First-principles data

## interstitial O2 in an amorphous In–Ga–Zn oxide with atomic ratio In:Ga:Zn = 3:1:1, at the edge of a void, where it stays an S = 1 O2 molecule at net charge 0, neither O attached to a metal atom
r²SCAN results
remark: a learned potential made the glass; not checked against measurements, and a related check on crystals missed; one site in one model; includes a lasting rearrangement of the glass
Ec − ε(-2/0): 0.34 eV
Ec − ε(-2/-1): 0.39 eV

## polar orthorhombic (Pca21) ZrO2 with Ge on 3.12% of the cation sites and Sn on 3.12% of the cation sites, σ = 0, Zr30GeSnO64 SQS (one configuration), monodomain, direction 1 = longest axis, direction 3 = +P defined from the fluorite structure
GGA-PBEsol results
remark: not checked against measurements
e33: -1.85 C/m²
e31: -2.23 C/m²
e32: -2.04 C/m²
e15: -0.36 C/m²
e24: 0.81 C/m²

## SiO2 (amorphous, ordinary density, from bond switching), one NO molecule, most stable site in a single supercell, center 3.2 Å from the nearest unperturbed host atom, shortest guest–host distance d(O–O) = 3.16 Å
rev-vdW-DF2 on r2SCAN+rVV10 geometries results
remark: not checked against measurements; the glass is a bond-switching model; the search can miss sites where the gas takes an electron or reacts
solution energy E_sol (gas-phase reference, negative = bound): -0.30 eV

## reaction Rh(CH2CHCHCH2)(Cp)* → Rh(CH2CHCHCH2)* + (Cp)* on Rh(111) precovered with 7.6 CO per nm², cell cross-section 1.57 nm^2
rev-vdW-DF2 results
remark: this method missed its lab check on clean surfaces' barriers
transition-state energy referenced to the vapour-phase reactant: -2.40 eV
ΔΔE_TS (covered − clean, each vs. gas phase): 0.44 eV

## Sn-doped orthorhombic Pbcn Hf0.5Zr0.5O2 with 6.25% of cation sites doped, in-plane cell vectors of the polar phase's (001) plane scaled by -2% biaxial strain, own orientation of lowest energy, one special quasi-random Hf15Zr15Sn2O64 cell
r²SCAN results
remark: not checked against measurements
film energy relative to the polar orthorhombic phase (Pca2_1) film: -13.3 meV per formula unit

## [Co(C2H8N2)(OH)(H2O)3]²⁺ dissolved in water, octahedral, singlet, ligand bound by 2 amine N; ligand, in any protonation state: ethylenediamine
B3LYP-D4/C-PCM with no outer waters results
d(Co–N_amine): 1.928 Å
Co–OH distance: 1.847 Å
distance from Co to the nearest coordinated water oxygen: 1.980 Å
longest Co–OH2 bond length: 1.994 Å

## α-quartz germania, F substitutional on O paired with the H interstitial, charge 0, C1 symmetry, local vibrational mode: the 2nd highest of 3, mainly a stretch of Ge-F, in a phonon gap
r²SCAN results
remark: its lab check passed, but had no case like this
mode frequency (harmonic): 677 cm^-1
harmonic vibrational frequency of the deuterated defect (H → D): 674 cm^-1

## ZrSi2 (zirconium disilicide) (No. 63), vacancy-mediated Na diffusion, on Si's site, paired with a Si vacancy, axes c < a < b
optB86b-vdW on r2SCAN geometries results
remark: not checked against measurements
solute–vacancy binding energy (positive = attractive): -0.07 eV

## the reaction Ru(acac)2(CO)2* → Ru(acac)(CO)2* + acac* on Ru(0001) precovered with 4.4 C2H5 per nm², 1.59 nm² cell, acac: acetylacetonate
harmonic transition-state theory on r2SCAN+rVV10//rev-vdW-DF2 results
remark: the same calculation in rev-vdW-DF2 missed its lab check on clean surfaces' barriers; the layer rearranges into a higher form than its reference, and a lower one may exist; the search may have missed a lower arrangement of the layer; a lower path may have been missed; may be too fast, as any rise to the separated fragments isn't counted
decadic logarithm of the forward rate coefficient in s⁻¹ at 200 °C: -3.8
decadic logarithm of the forward rate coefficient in s⁻¹ at 300 °C: -0.7
decadic logarithm of the forward rate coefficient in s⁻¹ at 400 °C: 1.6

## Ta_4 cluster on the clean NiAl(110) surface, unreacted with the surface
RPBE results
remark: the same calculation in r2SCAN+rVV10 missed its lab check
heaped or upright minus flat-lying energy difference: 0.82 eV

## gaseous Ru(MeCp)(NH2), name: amido(methylcyclopentadienyl)ruthenium
binary-encounter-Bethe (BEB) theory on G0W0 levels//ωB97X-D3(BJ) results
remark: not checked against measurements
total electron impact ionisation cross-section at 50 eV: 25.2 Å²
total electron impact ionisation cross-section at 70 eV: 26.2 Å²
total electron impact ionisation cross-section at 100 eV: 25.3 Å²
total electron impact ionisation cross-section at 200 eV: 20.0 Å²
total electron impact ionisation cross-section at 500 eV: 11.7 Å²
total electron impact ionisation cross-section at 1000 eV: 7.08 Å²

## baddeleyite-type hafnia, Ba substitutional on Hf, charge -1, spin 1/2, about C1 symmetry, nucleus: Hf with 7 O at 2.04 to 2.21 Å, 2.16 Å from the atom with the most spin
DD-PBE0 on HSE06 geometries results
remark: this charge is never the stable one
atomic spin population (Voronoi partitioning): -0.006 electrons

## reaction Si3H8* → SiH3SiH2* + SiH3* on Si-terminated CoSi2(111) precovered with 3.4 acac per nm², 1.49 nm² cell, acac: acetylacetonate
harmonic transition-state theory on rev-vdW-DF2 results
remark: this method missed its lab check on clean surfaces' barriers; the layer has a lower arrangement that the search missed; the barrier may be too low, as DFT didn't follow the whole path
decadic logarithm of the forward rate coefficient in s⁻¹ at 200 °C: -0.3
decadic logarithm of the forward rate coefficient in s⁻¹ at 300 °C: 1.7
decadic logarithm of the forward rate coefficient in s⁻¹ at 400 °C: 3.1
decadic logarithm of the reactive sticking coefficient at 300 °C in the absence of blocking by the layer: -12.0

## HfF4 (amorphous), ligand transfer F* + AlH(CH3)2 → H* + AlF(CH3)2, which hands H to a top Hf atom (originally bonded to 6 F), 1.39 nm^2 surface supercell
r2SCAN+rVV10 results
remark: this method missed its lab check on barriers; a lower path may exist; one site of one small amorphous model; the barrier may be largely the molecule's release from another site
ΔE‡ relative to the adsorbed state: 1.08 eV
energy of the TS referenced to the separated reactants: -0.78 eV
energy barrier of the back reaction from the adsorbed products: 0.71 eV
maximum energy climb along the path through desorption, from any state to a later one: 2.29 eV

## rutile stannic oxide, Ta substitutional on Sn paired with a Zn substitutional on Sn, minimum-energy configuration at every charge state
HSE06 results
remark: the supercell may bias an open shell's anisotropy; not checked against measurements
formation energy shift per percent of tensile biaxial (001) strain, q = +1, at EF = EV: -26 meV/%
strain sensitivity of the defect formation energy under [100] uniaxial tensile stress, signed minimum over orientations (q = +1, Fermi level at VBM): -10 meV/%
formation energy change per unit tensile strain under [100] uniaxial stress, highest value over orientations, q = +1, EF at the valence band maximum: 0 meV/%

## otherwise clean InN(10-10) surface, reaction NH3(g) + Cl* → NH2* + HCl(g) (exchange with a surface group; the molecule's H atom bonds to the surface group's Cl atom, and the rest of the molecule stays on the surface) at a surface In atom, H on an adjacent N, 1.61 nm² surface cell
r2SCAN+rVV10 results
remark: the saddle covers only part of the step; the saddle may be that of another motion
zero-point energy correction to the activation energy from the adsorbed state: -0.06 eV
zero-point energy correction to the transition-state energy relative to the separated reactants: 0.06 eV

## ZrB2 (zirconium diboride) (No. 191), vacancy-mediated Pt diffusion, substitutional on the Zr site, paired with a Zr vacancy, chemical potentials limited by the elemental phases or spontaneous vacancy formation, competing compounds neglected
RPBE on r2SCAN geometries results
remark: the same calculation in r2SCAN missed its lab check; may not be converged with the cell's size; an upper bound; diffusion in real samples may be far faster
diffusion activation energy at the equilibrium vacancy concentration under Zr-rich conditions: 8.93 eV
diffusion activation energy at the equilibrium vacancy concentration under B-rich conditions: 5.94 eV

## wurtzite gallium(III) nitride, Be substitutional on Ga paired with a Ga vacancy defect, charge -2, spin 1, about C1 symmetry, nucleus: Be with 4 N at 1.76 to 1.82 Å, part of the defect, 1.76 Å from the atom with the most spin
DD-PBE0 on HSE06 geometries results
A_iso(⁹Be): 2.16 MHz
⁹Be dipolar HFC constant A_dip (A∥ = A_iso + 2A_dip): -0.58 MHz
⁹Be nuclear quadrupolar coupling constant CQ: 0.17 MHz
atomic spin population (Voronoi partitioning): -0.004 electrons

## 2H-tungsten diselenide (No. 194), Cl substitutional on Se paired with an O substitutional on Se, 2H polytype, at the measured lattice, charge 0, Cs symmetry, local vibrational mode: the 2nd highest of 4
RPBE results
harmonic frequency calculated in the 72-atom host supercell with one k-point: 485 cm^-1

## Mo2C (dimolybdenum carbide) (No. 60), Cl_{i} diffusion
r²SCAN results
remark: not checked against measurements; the lowest interstitial has a host atom off its site, which may take a high barrier to reach; in the undisturbed crystal it would dissolve less, bind to vacancies more strongly and perhaps move faster; the small cell strains the saddle, raising its energy; reaching this path from the most stable site may cost more
classical (010) in-plane migration barrier (no ZPE): 2.23 eV
(010) in-plane migration barrier with zero-point correction: 2.21 eV

## short-circuited capacitor of tetragonal P4mm PbZr0.5Ti0.5O3(001) with Ir-terminated IrAl(001) electrodes, 17 cation planes thick, ending in (Zr,Ti)O2, ordered alloy, CsCl-type IrAl strained to fit the film, abrupt single-domain model
r2SCAN+rVV10 results
remark: not checked against measurements; the electrode is strained by up to 5.7%; sensitive to the k-mesh; carriers spilled into the film in r2SCAN+rVV10, so barriers and fields reflect a pinned band edge, not the interface
electric field in the film perpendicular to the interfaces (positive in the polarisation direction): -4.1 MV/cm

## a-InGaZnO (In:Ga:Zn = 1:2:1), Ga atom (neighbours O at 1.79, 1.85, 1.85 and 2.00 Å; nearest metal Ga at 2.84 Å; 3.05 Å from the defect) at an O vacancy (charge +2; the missing O was bonded to 1 In and 2 Ga; nearest metals Ga at 2.0 Å, In at 2.4 Å, Ga at 3.0 Å, Ga at 3.1 Å and Ga at 3.2 Å)
LAK on r2SCAN geometries results
remark: such values missed their lab check; a learned potential made the glass
C_Q(⁷¹Ga): 32.5 MHz
quadrupolar asymmetry: 0.60

## CoCl2 adsorbed on the H-precovered (15.4 nm⁻²), Co/Si-terminated CoSi(100) surface, cell cross-section 1.17 nm^2
rev-vdW-DF2 results
minimum bond length from adsorbed-species cobalt to surface silicon: 2.19 Å
shortest adsorbate-surface Co-Co bond length: 2.51 Å
minimum bond length from adsorbed-species chlorine to surface cobalt: 2.26 Å
max. Co-Cl bond length (adsorbate): 2.22 Å

## AlN(0001), with three F for every four top Al atoms, etch step *AlF2 + *N + HF(g) + H2O(g) → *AlF2-F + *N-H + H2O(g) (HF splitting its H-F bond over AlF2 and N, with H2O as the proton's relay), 1.00 nm² cell
RPBE//r2SCAN+rVV10 results
remark: not checked against measurements; the polar slab has an unscreened field
combined adsorption energy E_ads of both molecules in the pre-reaction complex (negative if favourable): -2.87 eV

## Pb-doped GaAs (F-43m, 3.4×10²⁰ cm⁻³, 1.56% of Ga sites substituted), periodically repeated neutral dopants, lattice constants fixed at the undoped r2SCAN values, no SOC
TASK on r2SCAN geometries results
remark: not checked against measurements
calculated energy gap of the pure host crystal: 1.543 eV

## MgZnO2 (Pmc21) with Zr on 6.25% of the Mg sites (1.3×10²¹ cm⁻³), ordered alloy, periodic array of neutral dopants, at the undoped r2SCAN lattice, no spin-orbit coupling
TASK on r2SCAN geometries results
remark: the same calculation in HSE06 missed its lab check
calculated change in Eg on adding as many electrons to the undoped host in jellium: -0.182 eV
absorption-edge upshift ΔE (undoped host + jellium, same electron concentration n): 1.354 eV
electron effective mass from the plasma frequency (undoped host in jellium, same n): 0.593 m₀
unscreened plasma energy Ep of the undoped host with an equal conduction-electron density on a uniform positive background: 2.48 eV

## a-InGaZnO (In:Ga:Zn = 1:4:1), O atom (bonded to 2 In and 1 Ga at 1.83 to 2.11 Å), defect-free quenched configuration #6
r2SCAN with semicore states results
remark: such values missed their lab check; a learned potential made the glass
nuclear quadrupole coupling constant C_Q of ¹⁷O: 4.69 MHz

## amorphous indium-zinc oxide (1:3 In:Zn), O atom (bonded to 3 In and 1 Zn; 3.58 Å from the defect) at an O vacancy holding two H (charge 0; as two H on metals; the missing O was bonded to 1 In and 3 Zn; nearest metals In at 2.0 Å, Zn at 2.1 Å, Zn at 2.1 Å, Zn at 2.3 Å and In at 3.3 Å)
LAK on r2SCAN geometries results
remark: such values missed their lab check; a learned potential made the glass
nuclear quadrupole coupling constant C_Q of ¹⁷O: 3.70 MHz

## amorphous indium-gallium oxide (1:2 In:Ga), mean spectrum of 64 random O atoms, defects: none, broadening: 1 eV, energy calibration: ZnO peak (expt.)
LAK with a full core hole on r2SCAN geometries results
remark: such values missed their lab check; a learned potential made the glass
O K-edge absorption onset at a cross section of 0.25 Mb: 532.20 eV
O K-edge absorption centroid position in the 528–548 eV window: 538.65 eV
O K-edge absorption peak energy (single peak): 534.3 eV

## polar orthorhombic (Pca21) ZrO2 with Sr on 6.25% of the cation sites and compensating vacancies on 3.12% of the O sites, clamped to the polar phase's (001) plane at -2% biaxial strain, in its own lowest orientation, one quasi-random Zr30Sr2O62 cell
r²SCAN results
remark: not checked against measurements
film energy relative to the polar orthorhombic phase (Pca2_1) film: -22.5 meV per formula unit

## NbAs (niobium arsenide) (No. 109), isolated 1.13 nm thick (112) slab, asymmetric slab of 10 atomic layers, ordered H adlayer (3.2 atoms/nm²) on the Nb-terminated top surface
r²SCAN results
remark: not checked against measurements; magnetic here, unlike the bulk, perhaps spuriously
surface binding energy per adsorbed H atom with respect to ½ H2 (negative if favourable, not ZPE-corrected): -0.87 eV

## SiH(CH3)3 adsorbate on Mo(110) precovered with acetylacetonate (acac) at an areal density of 2.3 nm⁻², 1.75 nm² cell, acac: acetylacetonate
r2SCAN+rVV10//rev-vdW-DF2 results
remark: the same calculation in rev-vdW-DF2 missed its lab check on clean surfaces; the layer has a lower arrangement that the search missed
adsorption energy ΔE_ads (exothermic negative): -0.47 eV